Computed values

GGA-PBEsol run on SnGe5 in P-3m1, no. 164 (remark: doubtful) finished: mean density of states in a window of roughly ±0.4 eV centred on EF = 0.150 states/eV per atom
r²SCAN run on In4GaP2Sb3 in P1, no. 1, neutral P vacancy defect (Vac_P) (next to 4 In), 30-atom cell, from the pure elements finished: formation energy E_f = 2.50 eV
HSE run on (110)-oriented NiAu3 surface in P4/mmm, no. 123, 8.2 Å film finished: calculated VBM–CBM gap = 0.00 eV
LDA run on (100)-oriented MgYSn2 surface in I4/mmm, no. 139, 4.5 Å film (remark: doubtful: it includes the strain energy of another functional's geometry) finished: E_surf = 0.92 J/m²
r²SCAN run on (10-10)-oriented CsNiI3 surface in P63/mmc, no. 194, 20.5 Å film (remark: not the ground state) finished: maximum site-projected spin moment = 1.442 μ_B
LDA run on Mg2Al2S2Se3, neutral Se vacancy defect (Vac_Se) (6-fold site) in a sheet, 36-atom cell finished: valence band maximum below the vacuum level = 3.30 eV
r2SCAN+SOC run on Mg2ScPd2 in P-3m1, no. 164, Ag at the Mg position (Ag_Mg), 1 in 12 finished: mean density of states in a window of roughly ±0.4 eV centred on EF = 0.507 states/eV per atom
r²SCAN run on HgCr2Se4 in I41/amd, no. 141, Al at the Hg position (Al_Hg), 1 in 4 finished: mean density of states in a window of roughly ±0.4 eV centred on EF = 0.177 states/eV per atom, spin polarisation in the vicinity of the Fermi level = 83.27 %, net magnetic moment of the simulation cell (spin only) = 24.83 μ_B, maximum site-projected spin moment = 3.167 μ_B
GGA-PBEsol run on (010)-oriented BaCu2Al surface in Pmmn, no. 59, 10.4 Å film finished: E_surf = 0.99 J/m²
GGA-PBEsol run on In3Au4Sb3Bi2 in Cm, no. 8, neutral Au vacancy defect (Vac_Au) (next to 3 Bi and 5 Sb), 36-atom cell finished: mean outward NN displacement Δr around the defect = -0.155 Å, max. displacement of host atoms = 0.237 Å
WC run on Ag3SiTe4 in Pmn21, neutral Si vacancy, 32-atom cell finished: mean density of states in a window of roughly ±0.4 eV centred on EF = 0.510 states/eV per atom
HSEsol run on GaAl4B3P8 in Cm finished: calculated widest gap in the density of states around EF = 1.394 eV, calculated gap between the highest occupied and lowest unoccupied levels = 1.394 eV
GGA-PBEsol run on Ba3Mg3Cu2Au in P-6 finished: ΔHf = -0.18 eV atom⁻¹
r²SCAN run on Zr5C4N in Immm, (010) surface, 7.0 Å film finished: calculated VBM–CBM gap = 0.00 eV
DD-RSH-CAM run on BeZn3S4 in P-43m, no. 215 finished: calculated VBM–CBM gap = 4.60 eV
HSE run on Ga2Al5N7 in C2/m, no. 12, C at the N position (C_N) (next to 4 Al and 2 Ga), 1 in 21 finished: calculated widest gap in the density of states around EF = 2.953 eV, calculated gap between the highest occupied and lowest unoccupied levels = 0.708 eV, net magnetic moment of the simulation cell (spin only) = 1 μ_B, maximum site-projected spin moment = 0.270 μ_B
GGA-PBEsol run on Zr4Zn6AlSn5 in Fmmm, no. 69 finished: calculated VBM–CBM gap = 0.00 eV
GGA-PBEsol run on Ti2MnIn in P4/mmm, no. 123, Tl at the In position (Tl_In), 1 in 8 finished: mean density of states in a window of roughly ±0.4 eV centred on EF = 0.616 states/eV per atom
GGA-PBEsol run on MnFe3Ni in I4mm finished: softest optical mode frequency at q = 0 (negative if unstable) = 168.6 cm^-1
HSE run on (11-20)-oriented PtPd2Au surface in C2/m, no. 12, 5.6 Å film (remark: doubtful: it includes the strain energy of another functional's geometry) finished: E_surf = 1.56 J/m²
HSE run on (10-10)-oriented Ti3Mo3Ge2Si surface in P-62m, no. 189, 12.0 Å film finished: mean density of states in a window of roughly ±0.2 eV centred on EF = 0.491 states/eV per atom
r2SCAN+D3(BJ) run on SrAg2GaS4 in I-42m, (100) surface, 16.8 Å film (remark: doubtful: the cells may differ in a second way, such as a distortion that only some of them made, so their differences needn't come from the stated change) finished: mean density of states in a window of roughly ±0.2 eV centred on EF = 0.374 states/eV per atom
HSE run on Sr2NiH5 in I4mm finished: calculated VBM–CBM gap = 0.00 eV
r²SCAN run on (101)-oriented CaCl2 surface in P42/mnm, no. 136, 3.5 Å film finished: E_surf = 0.37 J/m²